{"compound": "Bi1 Li2 Nb1 O6", "space_group": "R3", "method": "PBE0", "computed band gap [eV]": 3.61}